Calculated properties

orthorhombic zinc nitride fluoride (Pna21), conduction electrons by r²SCAN + SOC → S at carrier concentration 1e+18 cm⁻³ and T = 300 K -367 μV K⁻¹, S at carrier concentration 1e+19 cm⁻³ and T = 300 K -180 μV K⁻¹, S at carrier concentration 1e+20 cm⁻³ and T = 300 K -53 μV K⁻¹